DFT results

crystal; case; functional; remark; result
pristine Ta(110); "reaction Hf(NMe2)4 → C8H23HfN4* + H* (by C-H scission; Hf(NMe2)4 = tetrakis(dimethylamido)hafnium), supercell area 1.23 nm², p_gas = 10 Pa"; transition-state theory on r²SCAN+rVV10; this method missed its lab check on sticking probabilities; "Arrhenius activation energy of the reaction from the adsorbed state (250 °C) 0.26 eV; log10 of the prefactor of the reaction from the adsorbed state in s⁻¹ (250 °C) 12.6; log10 of the rate constant of the reaction from the adsorbed state in s⁻¹ (250 °C) 10.1; log10 of the reverse rate constant in s⁻¹ (250 °C) -5.4; log10 of the reaction probability per collision (250 °C) 0.0"
amorphous HfO₂ film surface with an areal OH density of 6.7/nm²; "reaction Hf(NEtMe)4 → HfC12H32N4(H)* (in which the surface's O-H bond parts, with what it took from the surface in brackets; Hf(NEtMe)4 = tetrakis(ethylmethylamido)hafnium) at a full inhibitor layer of trimethoxy(propyl)silane (bound by Si(nPr)(OMe)3 + H* → SiC5H13O2* + CH4O; 2.5 per nm²), less one molecule per cell,, supercell area 1.19 nm², p_gas = 10 Pa"; transition-state theory on ωB97M-V//r²SCAN+rVV10; "not checked against measurements; crowded by its periodic images; one patch of a glass that a learned potential made; with estimated vibrations"; "Arrhenius activation energy of the reaction from the adsorbed state (250 °C) 0.27 eV; log10 of the forward rate per site in s⁻¹, ignoring the reverse reaction (250 °C) 1.6"
amorphous Al₂O₃ film surface with an areal OH density of 7.2/nm²; "reaction C8H11O3Si* + H2 → C8H12O3Si + H* at a full inhibitor layer of trimethoxy(phenyl)silane (bound by SiPh(OMe)3 + H* → SiC8H11O2* + CH4O; 1.8 per nm²), supercell area 1.11 nm², p_gas = 10 Pa"; transition-state theory on HSE06-D3(BJ)//r²SCAN+rVV10; "r2SCAN+rVV10 missed its lab check on layers' densities and losses; crowded by its periodic images; one patch of a glass that a learned potential made; the slab has a lower form; with estimated vibrations"; "Arrhenius activation energy of the reaction from the adsorbed state (250 °C) 1.71 eV; log10 of the rate constant of the reaction from the adsorbed state in s⁻¹ (250 °C) -5.9; log10 of the reaction probability per collision (250 °C) -24.8"
bare W(110); "reaction [C4H9S]* + WCl5 → Cl* + [C4H9S]WCl4 at a full inhibitor layer of butanethiol (bound by BuSH → C4H9S* + ½ H2; 6.1 per nm²), 1.48 nm² cell, gas at 10 Pa"; transition-state theory on rev-vdW-DF2//r²SCAN+rVV10; "not checked against measurements; a higher saddle may lie on the way; an inhibitor lifts off the surface, over an unknown barrier; from a constrained structure, not a true saddle; includes a rearrangement of the surface; the adsorbed precursor is ionized, so this holds only at about one per cell; the top may be a constrained point on the way into the layer; with estimated vibrations"; "Arrhenius activation energy of the reaction from the adsorbed state (400 °C) 2.74 eV; log10 of the rate constant of the reaction from the adsorbed state in s⁻¹ (400 °C) -7.9"